DFT results

gas-phase negative ion formation via e⁻ + GaFBr → GaBr + F⁻ was studied in ωB97M-V//ωB97X-D3(BJ) (remark: not checked against measurements), where its thermodynamic threshold (T = 0 K) equals -0.25 eV.
Within ωB97M-V//ωB97X-D3(BJ), the gas-phase EI fragmentation pathway WI₂ + e⁻ → WI + I⁺ + 2e⁻ (remark: not checked against measurements; includes a large, rough spin-orbit shift) is found to have a thermodynamic threshold (T = 0 K) of 13.44 eV.
the O-loss channel forming TaCl₂⁻ in DEA to gaseous TaOCl₂ was studied in PBE0-D3(BJ)//ωB97X-D3(BJ) (remark: not checked against measurements; a ground state's spin is unsure), where its thermodynamic threshold (T = 0 K) equals 6.55 eV.
Within r²SCAN-D4//ωB97X-D3(BJ), the gas-phase dissociative electron attachment e⁻ + SeCl(NMe2) → SeCl⁻ + NMe2 (remark: not checked against measurements) is found to have a thermodynamic threshold (T = 0 K) of -0.15 eV.
Within PBE0-D3(BJ)//ωB97X-D3(BJ), the gas-phase ion-pair formation e⁻ + PH2Me → PH2⁻ + CH3⁺ + e⁻ (remark: not checked against measurements) is found to have a thermodynamic threshold (T = 0 K) of 11.81 eV.
Within B2GP-PLYP-D3(BJ)//ωB97X-D3(BJ), the gas-phase dissociative ionization e⁻ + CHF=CF → CHFC + F⁺ + 2 e⁻ (parent molecule: 1,2-difluorovinyl radical) (remark: not checked against measurements) is found to have a thermodynamic threshold (T = 0 K) of 21.73 eV.
Within B2GP-PLYP-D3(BJ)//ωB97X-D3(BJ), the gas-phase dissociative electron attachment e⁻ + SiCl3(NHMe) → SiCl3⁻ + NHMe (remark: not checked against measurements) is found to have a thermodynamic threshold (T = 0 K) of 1.57 eV.
the gas-phase dissociative ionization e⁻ + RuCpH → RuCp⁺ + H + 2 e⁻ was studied in CCSD(T)//ωB97X-D3(BJ) (remark: not checked against measurements; some of this molecule's thresholds have a large triples correction), where its thermodynamic threshold (T = 0 K) equals 8.95 eV.
the H-loss channel forming InHBr⁻ in DEA to gaseous InH₂Br was studied in r²SCAN-D4//ωB97X-D3(BJ) (remark: not checked against measurements), where its thermodynamic threshold (T = 0 K) equals 0.64 eV.
Within B2GP-PLYP-D3(BJ)//ωB97X-D3(BJ), dissociative ionization of gaseous Zn(GeH₃)Cl by electron impact to give ZnCl + GeH₃⁺ + 2 e⁻ (remark: not checked against measurements) is found to have a thermodynamic threshold (T = 0 K) of 10.88 eV.
Within CCSD(T)//ωB97X-D3(BJ), the formation of the BHF⁺/F⁻ ion pair in electron collisions with free BHF₂ molecules (remark: not checked against measurements) is found to have a thermodynamic threshold (T = 0 K) of 11.97 eV.
Within PBE0-D3(BJ)//ωB97X-D3(BJ), the gas-phase dissociative electron attachment e⁻ + Sn(vinyl)4 → Sn(vinyl)3⁻ + C2H3 (remark: not checked against measurements) is found to have a thermodynamic threshold (T = 0 K) of 1.26 eV.
the gas-phase ion-pair formation e⁻ + Fe(chd)(CO)2 → Fe(chd)(CO)⁻ + CO⁺ + e⁻ (chd: 1,3-cyclohexadiene) was studied in B2GP-PLYP-D3(BJ)//ωB97X-D3(BJ) (remark: not checked against measurements; the double hybrid and the other functionals disagree; a ground state's spin is unsure; spin-contaminated), where its thermodynamic threshold (T = 0 K) equals 15.66 eV.
the reaction Ni(CO)₂(PF₃)(g) + e⁻ → Ni(CO)₂⁻(g) + PF₃(g) was studied in r²SCAN-D4//ωB97X-D3(BJ) (remark: not checked against measurements; the double hybrid and the other functionals disagree), where its thermodynamic threshold (T = 0 K) equals 0.71 eV.
dissociative electron ionisation of an isolated ZrF(OH)₃ molecule into Zr(OH)₃⁺, atomic fluorine and 2 outgoing electrons was studied in PBE0-D3(BJ)//ωB97X-D3(BJ) (remark: not checked against measurements), where its thermodynamic threshold (T = 0 K) equals 12.87 eV.
the formation of the AsCl(SH)⁺/Cl⁻ ion pair in electron collisions with free AsCl₂(SH) molecules was studied in CCSD(T)//ωB97X-D3(BJ) (remark: not checked against measurements), where its thermodynamic threshold (T = 0 K) equals 7.52 eV.